Computed values

1. Ba1 Br1 H1 O1 in P6_3mc, No. 186: HSE CBM effective mass 0.37 m₀